BeGd3CrS7 (space group P63) / PBE+U / energy of formation: -1.9 eV per atom